{"formula": "ZrSn2O6", "sg": "P-31m, trigonal", "xc": "DFT-r2SCAN", "volume [Å³/atom]": 12.2}
{"formula": "Na2Sn2S3", "sg": "C2/m, monoclinic", "xc": "r2SCAN+rVV10", "volume [Å³/atom]": 25.7}